| crystal | symmetry | functional | calculated band-gap energy [eV] |
|---|---|---|---|
| Ba2 Pb1 Sr2 Te5 | Amm2 | AM05 | 1.29 |
| Al3 Zn3 Zr2 | Pmmm | r2SCAN meta-GGA | 0.00 |